DFT results

HSE06 gives L10 RhV a theoretical band gap of 0.0 eV.

PBEsol+DMFT predicts that Fe6InGe [P4/mmm] has a largest lasting moment of a d shell in the paramagnet of 2.087 μB and a largest instantaneous moment of a d shell of 2.474 μB.

RS-DDH predicts that Cs2HgRb2Sb2 [R-3m, rhombohedral] has a theoretical smallest direct gap of 1.754 eV.

PBEsol predicts that Ge3La4Li4Si [C2, monoclinic] (with the lattice vectors of La4Zn4SiGe3) has a mean distance to the nearest neighbour of 2.677 Å and a mean distance from the Li site to its 3 nearest neighbours of 2.458 Å.